{"formula": "Co at the Σ9 symmetric tilt grain boundary with [1-10] tilt axis and (221) habit plane in fcc Ir", "case": "one solute atom per 0.89 nm²", "xc": "DFT (r2SCAN)", "remark": "this method missed its lab check", "segregation energy from a substitutional site in bulk Ir (negative if bound) (most stable site) [eV]": -0.11}
{"formula": "Ir(111)/Si-terminated 3C-SiC(111) coincidence interface containing Sn", "case": "substituting on the most open Ir site, one solute atom per 0.77 nm², matched at 4:3 surface cells, rotated by 30°, SiC strained by 1.9% and 1.9%", "xc": "DFT (r2SCAN)", "remark": "not checked against measurements; an idealized interface, with no sites tried inside the SiC", "segregation energy from a substitutional site in bulk Ir (negative if bound) [eV]": -0.72}
{"formula": "Zn segregant at the Ta-terminated Ir(111)/WC-type TaN(0001) coincidence interface", "case": "one solute atom per 1.02 nm², matched at 16:13 surface cells, rotated by 13.9°, TaN strained by 2.7% and 2.7%", "xc": "DFT (r2SCAN)", "remark": "not checked against measurements; an idealized interface, with no sites tried inside the TaN", "segregation energy from a substitutional site in bulk Ir (negative if bound) (most stable site) [eV]": -0.26}